First-principles data

compound  space group  theory  theoretical min. direct gap [eV]  theoretical band gap including spin-orbit coupling [eV]  mass density [g/cm^3]  energy above the lowest-energy combination of other phases [meV/atom]
monoclinic Na2PaTaO6  P21/c  HSEsol  5.28  4.94  7.19  40